Computed values

1. intermetallic Nb₂RuCo₃ (space group R3̄m, no. 166): PET-OMat-S (machine-learned potential) formation energy from the elements -0.1 eV per atom
2. intermetallic Mg₄Ta₂Pd₃Pt₃ (space group P4/mmm, no. 123), superlattice with 1/1 periodicity: r2SCAN+SOC (remark: doubtful: it includes the strain energy of another functional's geometry) formation energy from the elements -0.7 eV per atom
3. WIr5 (space group Cmmm): SevenNet-0 (machine-learned potential) formation energy from the elements -0.2 eV per atom
4. Cu₂TlInSe₄ (copper thallium indium selenide) (space group P222₁, no. 17), superlattice with 2/2 periodicity: HSE (remark: doubtful: it includes the strain energy of another functional's geometry) formation energy from the elements -0.5 eV per atom
5. Ta3Nb3Te2 (space group R32), 1 + 1 superlattice: PET-MAD-S 1.6 (machine-learned potential) formation energy from the elements -0.1 eV per atom
6. CrHfCN (space group Pmma, no. 51), superlattice with 2/2 periodicity: r2SCAN+rVV10 formation energy from the elements -1.0 eV per atom
7. MgCdSe₂ (magnesium cadmium selenide) (space group I4̄2d, no. 122): GGA-PBEsol formation energy from the elements -0.9 eV per atom
8. Cs2TeSeS4 (space group P1): HSE formation energy from the elements -0.6 eV per atom
9. intermetallic Ca₂Pd₂In (space group Immm, no. 71): r²SCAN formation energy from the elements -0.8 eV per atom
10. Ac₂H₂ClFI₂ (space group R3m, no. 160), superlattice with 1/1 periodicity: rVV10 formation energy from the elements -2.0 eV per atom
11. Sb₃S₂ (space group R3̄m, no. 166): PET-OMat-S (machine-learned potential) formation energy from the elements -0.1 eV per atom
12. NiAs-type SnCu: HSE formation energy from the elements 0.0 eV per atom
13. Cu₄Sn₂BiSb (copper tin bismuth antimonide) (space group P6̄m2, no. 187), superlattice with 1/1 periodicity: GGA-PBEsol formation energy from the elements 0.0 eV per atom
14. RbK2Cu3P2 (space group R-3m): DFT-LDA (remark: doubtful: it includes the strain energy of another functional's geometry) formation energy from the elements -0.3 eV per atom
15. Ba₂Sr₂Pt₂AuZn (space group P6̄m2, no. 187), superlattice with 2/2 periodicity: GGA-PBEsol formation energy from the elements -0.5 eV per atom
16. Ca₂AgN (calcium silver nitride) (space group Cmcm, no. 63): r2SCAN+rVV10 (remark: doubtful: it includes the strain energy of another functional's geometry) formation energy from the elements -0.7 eV per atom
17. LaWN₂ (lanthanum tungsten nitride) (space group P4/mmm, no. 123): r2SCAN+rVV10 (remark: doubtful: it includes the strain energy of another functional's geometry) formation energy from the elements -1.3 eV per atom
18. D03 Fe3Ga (space group Fm-3m): r²SCAN (remark: doubtful: it includes the strain energy of another functional's geometry) formation energy from the elements 0.0 eV per atom
19. PtSiGe (space group P4/nmm, no. 129), superlattice with 1/1 periodicity: OFR2 formation energy from the elements -0.4 eV per atom
20. BaWNiAs₂ (barium tungsten nickel arsenide) (space group I4̄m2, no. 119): GGA-PBEsol formation energy from the elements -0.5 eV per atom
21. Mo₂SiGe₃ (space group Amm2, no. 38): r2SCAN-L formation energy from the elements -0.1 eV per atom
22. Hf₃Si (hafnium silicide) (space group Pm3̄n, no. 223): GGA-PBEsol formation energy from the elements -0.3 eV per atom
23. Sn2MoWO8 (space group Imm2), 1 + 1 superlattice: DFT-LDA (remark: doubtful: it includes the strain energy of another functional's geometry) formation energy from the elements -2.0 eV per atom
24. intermetallic PdAl (space group Pnma, no. 62): MACE-MPA-0 (machine-learned potential) formation energy from the elements -0.8 eV per atom [measured: PdAl (phase not stated): formation enthalpy = -185 kJ/mol]
25. Nb₂B₃ (niobium boride) (space group Cmcm, no. 63): optPBE-vdW (remark: doubtful: it includes the strain energy of another functional's geometry) formation energy from the elements -0.7 eV per atom
26. intermetallic NbNiPd (space group Pmmm, no. 47), superlattice with 1/1 periodicity: MS-PBEl (remark: doubtful: it includes the strain energy of another functional's geometry) formation energy from the elements -0.3 eV per atom
27. BaGaSb (space group P3m1): GGA-PBEsol formation energy from the elements -0.7 eV per atom
28. Y6ZnCdN2 (space group Pmma), 2 + 2 superlattice: PET-OMat-S (machine-learned potential) formation energy from the elements -0.8 eV per atom
29. Sr₂FeRuO₆ (strontium iron ruthenium oxide) (space group Fm3̄m, no. 225): r²SCAN formation energy from the elements -2.2 eV per atom
30. La₂Lu₂SiGeO (space group I4mm, no. 107), superlattice with 1/1 periodicity: r²SCAN formation energy from the elements -1.5 eV per atom
31. SrMg₂SnGe (strontium magnesium tin germanide) (space group I4mm, no. 107), superlattice with 1/1 periodicity: GGA-PBEsol formation energy from the elements -0.5 eV per atom
32. intermetallic Y₆Ru₄ZnCd (space group P4/mmm, no. 123), superlattice with 2/2 periodicity: r²SCAN formation energy from the elements -0.4 eV per atom